Computed values

HSE run on Ta4ReTe10 (Cm), +2% biaxial strain in the (001) plane finished: calculated band gap = 0.00 eV
r²SCAN run on In4Al3Sb2As5 (R3m) finished: formation energy = -0.37 eV/atom
rVV10 run on C6Al2Cl10N2S4 (P-1), at 1 GPa finished: lowest optical phonon at the zone centre (negative if imaginary) = 36.37 cm⁻¹
r²SCAN run on In7As4Sb3 (R3) finished: volume = 31.2 Å³/atom
GGA-PBEsol run on Zn3In2Se6 (R3) finished: volume = 25.0 Å³/atom
SCAN+rVV10 run on Mg2Sc2Pt3 (R-3m), -3% biaxial strain in the (0001) plane finished: volume = 17.5 Å³/atom
GGA-PBEsol run on RbBeSb (P6_3/mmc) finished: formation energy = -0.19 eV/atom
GW (G₀W₀@PBE) run on CaHF (Pmmn) finished: calculated band gap = 5.16 eV
r²SCAN run on MgZrPd2 (P6_3/mmc) finished: density of states within about 0.2 eV of the Fermi level = 0.604 states/eV per atom, shear modulus (Hill average) = 38.38 GPa, Young's modulus (Hill average) = 104.7 GPa, elastic constant C11 = 180.7 GPa, elastic constant C12 = 96.79 GPa, elastic constant C13 = 99.35 GPa
HSE run on Mg4In3Ge (P4/mmm) (remark: doubtful) finished: density of states within about 0.2 eV of the Fermi level = 0.317 states/eV per atom
PET-OMat-S (machine-learned potential) run on Pd3Ni5 (P4/mmm) (remark: without LO-TO splitting) finished: highest zone-center phonon frequency = 258 cm-1
TM run on PbSi4O9 (P-6c2) finished: mean electron effective mass = 0.91 m_e